Simulation summary

MgB$_4$ (magnesium tetraboride) [Pnma]; BEEF-vdW; calculated E$_g$^dir: 0.74 eV